At the r2SCAN meta-GGA level, Pd3Al (I4/mcm) shows a reflectance (450 nm) of 60 %, a reflectance (550 nm) of 62 %, a reflectance (633 nm) of 59 % and a reflectance (650 nm) of 59 %. According to r2SCAN+rVV10, magnesium telluride (R-3m) has a mean Bader basin volume (Mg) of 7.4 Å³ and a mean Bader basin volume (Te) of 58.7 Å³.